HSE06 on r2SCAN geometries predicts that an O atom (bonded to 1 In, 1 Ga and 2 Zn at 1.90 to 2.22 Å) in amorphous InGaZnO4 of low density (4.75 g/cm³) (defect-free, quenched sample 3) (remark: such values missed their lab check; a learned potential made the glass) has a quadrupole coupling C_Q of ¹⁷O of 2.06 MHz.